Calculated properties

orthorhombic Y₃Au₃Ag₃InGa₂ (Imm2) by DFT (PBEsol) → mean interatomic distance between gallium and its 8 nearest neighbouring atoms 2.900 angstrom
orthorhombic EuZnAl₃ (F222) by r2SCAN meta-GGA → K_0 62 GPa